Crystal & Functional & Remark & Result \\
\hline
splitting of chemisorbed CHOH into adsorbed HCO and a hydrogen adatom on Si-terminated CoSi2(111) & RPBE//rev-vdW-DF2 & - & activation barrier relative to the adsorbed reactant 0.63 eV \\
the reaction Rh(C2H4)(Cp)* → Rh(Cp)* + C2H4* on Rh(111) & r²SCAN+rVV10//rev-vdW-DF2 & the same calculation in rev-vdW-DF2 missed its lab check; the slab's lower magnetic state isn't used & activation barrier relative to the adsorbed reactant 0.43 eV \\
Br-transfer step from adsorbed MoOBr to the Mo(111) surface, MoOBr* → MoO* + Br* & rev-vdW-DF2 & this method missed its lab check & activation barrier relative to the adsorbed reactant 0.38 eV \\
the reaction C2H4* → 2 CH2* on Si-terminated tetragonal MoSi2(112) & optB88-vdW//rev-vdW-DF2 & the same calculation in rev-vdW-DF2 missed its lab check & activation barrier relative to the adsorbed reactant 1.62 eV; energy of the activated complex relative to the reactant in the gas phase 0.33 eV \\
the reaction Ir(C2H4)* → Ir* + C2H4* on Si-terminated IrSi(011) (axes b < a < c) & RPBE//rev-vdW-DF2 & - & activation barrier relative to the adsorbed reactant 1.33 eV \\
Ti(NH)F(a) → TiF(a) + NH(a), TiN(100), N/Ti termination & optB88-vdW//rev-vdW-DF2 & the same calculation in rev-vdW-DF2 missed its lab check & activation barrier relative to the adsorbed reactant 2.73 eV \\
splitting of adsorbed SiHCl into adsorbed SiCl and one hydrogen adatom on the silicon-terminated (210) face of TiSi (axis lengths b < c < a) & r²SCAN+rVV10//rev-vdW-DF2 & the same calculation in rev-vdW-DF2 missed its lab check & activation barrier relative to the adsorbed reactant 0.71 eV \\
H-transfer step from adsorbed CHC(C)O to the Ru(10-15) surface, CHC(C)O* → CC(C)O* + H* & optB88-vdW//rev-vdW-DF2 & the same calculation in rev-vdW-DF2 missed its lab check & activation barrier relative to the adsorbed reactant 0.75 eV \\
splitting of chemisorbed CH3C(CH2)(CH3)N into adsorbed CH3C(CH2)CH3 and a nitrogen adatom on Si-terminated Mo5Si3(110) & r²SCAN+rVV10//rev-vdW-DF2 & the same calculation in rev-vdW-DF2 missed its lab check & activation barrier relative to the adsorbed reactant 1.05 eV \\
reaction SiH3SiH2* → SiH3* + SiH2* on Ni-terminated δ-Ni2Si(100) (axes b < a < c) & optB88-vdW//rev-vdW-DF2 & the same calculation in rev-vdW-DF2 missed its lab check; a bond is so stretched that an adsorbate may be little more than its pieces; the barrier may be too low, as DFT didn't follow the whole path & activation barrier relative to the adsorbed reactant 0.39 eV \\
Si-transfer step from adsorbed SiCH3 to the Ir(111) surface, SiCH3* → CH3* + Si* & optB88-vdW//rev-vdW-DF2 & the same calculation in rev-vdW-DF2 missed its lab check & activation barrier relative to the adsorbed reactant 1.50 eV \\
surface reaction SiHCl3* → SiCl3* + H* on the Si-terminated MnP-type RhSi(011) surface (axes b < a < c) & optB88-vdW//rev-vdW-DF2 & the same calculation in rev-vdW-DF2 missed its lab check & activation barrier relative to the adsorbed reactant 0.08 eV; energy of the activated complex relative to the reactant in the gas phase -0.50 eV \\
transfer of one chlorine atom from adsorbed MoNCl to the Mo/N-terminated β-Mo2N(001) surface to leave adsorbed MoN & rev-vdW-DF2 & this method missed its lab check; the saddle has no imaginary mode on a rigid slab & activation barrier relative to the adsorbed reactant 0.72 eV \\
reaction Ta((CH3)3CN)(N(CH3)2)2* → Ta(N(CH3)2)2* + (CH3)3CN* on Al-terminated Al3Ta(110) & rev-vdW-DF2 & this method missed its lab check; the saddle has no imaginary mode on a rigid slab & activation barrier relative to the adsorbed reactant 1.25 eV \\
scission of chemisorbed CH2C into adsorbed CHC and adsorbed H on CsCl-type RuSi(110) with Ru/Si termination & r²SCAN+rVV10//rev-vdW-DF2 & the same calculation in rev-vdW-DF2 missed its lab check & activation barrier relative to the adsorbed reactant 1.44 eV \\
Cl-transfer step from adsorbed AlHCl to the Cu(111) surface, AlHCl* → AlH* + Cl* & RPBE//rev-vdW-DF2 & - & activation barrier relative to the adsorbed reactant 0.72 eV \\